Simulation summary

SevenNet-l3i5 (machine-learned potential) gives monoclinic ordered W0.25Mo0.75 (space group #10) (+0.75% (001) biaxial strain) an energy relative to the unstrained cell of 1.309 meV/atom and a mean in-plane stress, positive in tension of 1.705 GPa.
r2SCAN meta-GGA gives rhombohedral Ba2Hf7Se16 (space group #148) a calculated band gap of 1.40 eV.
rev-vdW-DF2 predicts that trigonal ordered W0.5Mo0.5Se0.5Te1.5 (space group #156) (+2.4% equibiaxial strain in (0001), other strain components zero) has a mean in-plane stress, positive in tension of 3.692 GPa.
DFT (PBE) predicts that L12 Pd3Au (space group #221) (-2% (110) biaxial strain) has a lowest optical phonon at the zone centre (negative if imaginary) of 116.0 cm⁻¹.
DFT (PBEsol) predicts that R-Nb2O5 (space group C2/m) has a mean distance from the Nb site to its first shell of neighbours of 1.935 Å.
PET-OMat-S (machine-learned potential) gives rhombohedral PbGeSTe (space group #160) a lowest optical phonon at the zone centre (negative if imaginary) of 44.89 cm⁻¹.
DFT (PBE) predicts that monoclinic K2LaYTe4 (space group #12) has a calculated smallest direct gap of 1.482 eV.
DFT (PBEsol) gives rhombohedral Ge9Si5 (space group #160) (+1.6% (0001) biaxial strain) a calculated band gap of 0.19 eV.